CaHfV₂O₈ [I4̄m2, No. 119], (100) slab, thickness t = 7.0 Å; PBEsol+U (remark: doubtful: it includes the strain energy of another functional's geometry); surface energy: 0.51 J/m2
ScMnS₂ [P4/mmm, No. 123]; DFT (r2SCAN); theoretical band gap: 0.00 eV
Ba₂AgAuO₄ [P4/mmm, No. 123]; GAM; theoretical band gap: 0.00 eV
Ta₂NbMoCo₈ [P3m1, No. 156], neutral Co monovacancy (site 3 of 4), pure-element reservoirs, 36-atom supercell; MACE-MPA-0 (machine-learned potential); defect formation energy: 2.23 eV
In2SSe2, sheet; DFT (LDA); electron affinity: 4.91 eV
L12 PtNi₃, substitutional Mg impurity at the Pt site, 1 out of 8; DFT (r2SCAN); substitution energy: 0.15 eV
Ba₃IrO₇ [P4/mbm, No. 127]; SevenNet-0 (machine-learned potential); bulk modulus: 68 GPa
Li₃LaAs₂, (10-10) film, ≈11 Å thick, Li → Cu substitution at the outermost Li sites; hybrid DFT (HSE06); theoretical smallest direct gap: 0.880 eV
ScPdIn2 [Cmcm], (001) surface, 3.6 Å film; DFT-PBEsol; work function: 3.92 eV
Hf₅NbIn₂ [I4/mmm, No. 139], (100) slab, thickness t = 4.3 Å; DFT (r2SCAN); work function: 4.05 eV
Au₄Ag₅In [C2/m, No. 12], (100) slab, thickness t = 7.2 Å; DFT (r2SCAN); work function: 4.34 eV
Cd2MnHgTe4 [Pmm2], Bi substituting for Mn, 1 in 4; r²SCAN+rVV10 (remark: doubtful: the moment doesn't fit the electron count, so bands are partly filled on this k-mesh); theoretical widest gap near the Fermi level: 0.793 eV; theoretical gap between filled and empty levels: 0.000 eV